Simulation summary

r2SCAN run on monoclinic hafnia, vacancy–W complex (VHf–WHf), net spin moment: 1 μB for charge +1, 0 μB for charge 0, metastable defect configuration for charge 0 (remark: one charge is never the lowest (negative U); the host also self-traps holes; such energies were too low in their lab check) finished: vertical photoionisation energy for hole release from charge state +1 = 2.47 eV
HSE06 run on HfZrO4 [Pc], interstitial N, net spin 1 μB at charge +4 and 0 μB at charge +3, in a metastable form at charge +4 (remark: one charge is never the lowest (negative U); the host also self-traps holes; such energies were too low in their lab check) finished: vertical photoionisation energy for hole release from charge state +4 = 1.43 eV